formula; case; method; remark; result
amorphous indium gallium zinc oxide with an atomic ratio of In:Ga:Zn = 2:2:1; "Ga atom (bonded to 4 O; 2.43 Å from the defect) at interstitial H (charge -1; as a hydroxyl; nearest metals Zn at 2.3 Å, Ga at 2.4 Å, Ga at 2.4 Å, In at 2.8 Å and In at 2.9 Å)"; HSE06 on r2SCAN geometries; "such values missed their lab check; a learned potential made the glass; it may ionize in a larger cell; metals trap two of the electrons, and in HSE06 such forms are almost never as stable as charge +1"; quadrupole interaction constant C_Q of the ⁷¹Ga nucleus 17.1 MHz
bare C54-TiSi2(001); "C atom (bonded to H, C and S, and to Si of the surface; one of 2 alike) of intact adsorbed thiophene, coverage 0.64 per nm²"; RPBE ΔSCF on r2SCAN+rVV10 geometries; "its lab check passed, but had no case like this; the thin slab distorts; the surface is metastable, as it has a lower form"; E_B(C 1s) (E_F = 0, calibrated to one experimental line) 284.68 eV
Zn in place of one Si atom 5.1 Å below the Si-terminated PtSi(011) surface; axes b < a < c; RPBE on rescaled rev-vdW-DF2 geometries; the same calculation in rev-vdW-DF2 missed its lab check on pure metals; E_sub (Zn replacing Si, solid Zn and Si as references) -0.07 eV
an O vacancy with added H near the interface of amorphous Al2O3 on amorphous InGaZnO4; 5.1 Å into the amorphous Al2O3 from interface 1; HSE06 hybrid DFT; "one site in one model; the passivant doesn't stay bonded at the defect"; "total spin magnetization in charge state +3 0.00 Bohr magnetons; d_min of the H atom (bond to O, q = +3) 0.967 Å; IAO charge on the hydrogen atom (q = +3) 0.42 e"
adsorbed SiHOC(CF3)(CHC(CF3)(O)) on Ir(211); -; rev-vdW-DF2; -; "nearest surface Ir distance from adsorbate O 1.98 Å; nearest surface Ir distance from adsorbate C 2.12 Å; nearest surface Ir distance from adsorbate Si 2.45 Å; maximum O-C bond length within the adsorbate 1.46 Å; longest C–C bond in the adsorbed species 1.54 Å; d(O–Si) in the adsorbate 1.80 Å"
pair of neutral Li and Mg atoms in vacuum; lowest electronic state found, head-on collision, vs. center-of-mass energy; scalar-relativistic CCSD(T); not checked against measurements; "turning-point distance for a collision energy of 1000 eV 0.1891 Å; turning-point distance for a collision energy of 3000 eV 0.0979 Å"
clean phosphorus-terminated silicon (001) surface, 2×1; neutral C atom on Si's site, 2.36 nm² supercell; r2SCAN+rVV10; -; "mean C–host bond length d_avg at a site in the second atomic layer 2.00 Å; mean length of the C atom's bonds to the host (in the third atomic layer (between the dimer rows)) 2.05 Å; mean length of the C atom's bonds to the host (in the third atomic layer (under a dimer row)) 1.96 Å; mean length of the C atom's bonds to the host (in the fourth atomic layer (between the dimer rows)) 2.04 Å; mean length of the C atom's bonds to the host (in the fourth atomic layer (under a dimer row)) 1.98 Å; average C–host bond length for C in the sixth atomic layer 2.01 Å"
polar orthorhombic ZrO2 with Ti substituting for 6.25% of the cations; (111) film biaxially strained by +1%, one Zr30Ti2O64 SQS, P reversal in 32 f.u., lowest path found, path unconstrained; r2SCAN meta-GGA; not checked against measurements; ferroelectric switching barrier 22.0 meV per formula unit
β-silicon nitride; S_N, N sublattice position coordinated by 3 Si atoms, mean separation 1.73 Å, total spin magnetization 0 μB (charge state +1), 1 μB (charge state 0); HISS; "one charge is never the lowest (negative U); one vibration describes it poorly; such values missed their lab check"; "dimensionless Huang–Rhys coupling constant S for the defect relaxing in charge state +1 from its charge 0 geometry 58; ħΩ (charge +1, +1/0 configuration coordinate) 47 meV; ħΩ (charge 0, +1/0 configuration coordinate) 37 meV; luminescence band width at 0 K for capture of a hole by the defect with charge 0 0.64 eV"
AlH(CH3)2* → AlH(CH3)* + CH3* on CH3-precovered, Al-terminated θ-CuAl2(001) (6.8 CH3/nm²); supercell area of 1.46 nm²; harmonic transition-state theory on r2SCAN+rVV10//rev-vdW-DF2; "the same calculation in rev-vdW-DF2 missed its lab check on clean surfaces' barriers; the surface itself rearranges; the layer rearranges into a higher form than its reference, and a lower one may exist; the saddle has no imaginary mode on a rigid slab"; "log₁₀ of the forward rate constant k_f (s⁻¹) at 200 °C 7.9; log₁₀ of the forward rate constant k_f (s⁻¹) at 300 °C 8.7; log₁₀ of the forward rate constant k_f (s⁻¹) at 400 °C 9.3; 300 °C reverse rate constant per site at unit coverages, log10(k/s⁻¹) 11.1"
the gas-phase dissociative ionization e⁻ + SeH(OiPr) → SeH + OiPr⁺ (rearranged) + 2 e⁻; -; r2SCAN-D4//ωB97X-D3(BJ); not checked against measurements; thermochemical threshold at 0 K 7.73 eV
the gas-phase reaction MoO2Br2 + SiH(NH2)3 → MoH(O)(OSi(NH2)3)Br2; "second reactant: a molecular model of a hydride on nitride; surface modeled: silicon nitride"; transition-state theory with Eckart tunneling on PW6B95-D3(BJ)//ωB97X-D3(BJ) (ωB97X-V for some structures); "not checked against measurements; another of the model's groups binds in the highest saddle, which may lie too low"; "log10 rate constant (cm3 molecule-1 s-1, 100 °C, high-P limit) -17.8; log10 rate constant (cm3 molecule-1 s-1, 200 °C, high-P limit) -17.5; log10 rate constant (cm3 molecule-1 s-1, 300 °C, high-P limit) -17.3; log10 rate constant (cm3 molecule-1 s-1, 400 °C, high-P limit) -17.2"
anti-NiAs-type rhodium monoboride; DFT-r2SCAN optimised crystal structure; PBEsol + Boltzmann transport with a constant mean free path; "the same calculation in r2SCAN missed its lab check; a component's sign depends on the scattering that is assumed"; "initial slope dρ_H/dB of the ordinary Hall resistivity for B ∥ a at 295 K (negative if electron-like) 1.32 ×10⁻¹⁰ m³/C; ordinary weak-field Hall coefficient at 295 K with the field along the c axis (negative for electron-like carriers) 0.605 ×10⁻¹⁰ m³/C; direction-averaged ordinary low-field Hall coefficient R_H at 295 K (negative for electrons) 1.08 ×10⁻¹⁰ m³/C"
amorphous In-Ga mixed oxide with a molar In-to-Ga ratio of 1:5; "Ga atom (bonded to 4 O; 3.81 Å from the defect) at interstitial H (charge -1; as H on metal; nearest metals Ga at 1.7 Å, Ga at 1.8 Å, Ga at 2.3 Å, Ga at 2.8 Å and In at 3.3 Å)"; r2SCAN meta-GGA; "such values missed their lab check; a learned potential made the glass; usually not the lowest form at this charge"; "quadrupole interaction constant C_Q of the ⁷¹Ga nucleus -18.3 MHz; quadrupolar asymmetry 0.20"
amorphous indium gallium zinc oxide with an atomic ratio of In:Ga:Zn = 4:1:1; "H on metal at an O vacancy holding one H (charge -1; with two electrons trapped on metals)"; HSE06 on r2SCAN geometries; "such values missed their lab check, which had only other elements; a learned potential made the glass; most sites may ionize in a larger cell; some sites aren't minima in HSE06; some sites include a lasting rearrangement of the glass; most sites are probably less stable than at charge +1"; "²H nuclear quadrupole coupling constant C_Q (mean absolute value, 10 sites) 0.061 MHz; unsigned quadrupolar coupling C_Q of the ²H nucleus, lowest value among 10 sites 0.029 MHz; maximum magnitude of the ²H quadrupolar coupling constant C_Q over 10 sites 0.096 MHz; 1σ width of the distribution of ²H quadrupolar coupling (C_Q) magnitudes over 10 sites 0.021 MHz"
single Ti-for-Nb substitution 1.2 Å under the terminating Si plane of NbSi2(10-12); -; RPBE on rescaled rev-vdW-DF2 geometries; the same calculation in rev-vdW-DF2 missed its lab check on pure metals; "E_sub (Ti replacing Nb, solid Ti and Nb as references) -0.05 eV; segregation energy E_seg with respect to the same type of site at a depth of 4.1 Å (negative if this site is favoured) -0.17 eV"